DFT results

## Sn$_{3}$Ge$_{5}$S$_{4}$Se$_{4}$, 2D slab
LDA+SOC results
remark: doubtful
electron affinity: 4.2 eV

## Hf$_{2}$TiSnS$_{8}$, 2D slab, in-plane strain: +1.6%, biaxial
HSE06 results
electron affinity: 5.5 eV

## MgI$_{2}$, 2D slab
PBEsol results
electron affinity: 2.7 eV

## BiCl3, sheet
PBE results
electron affinity: 4.4 eV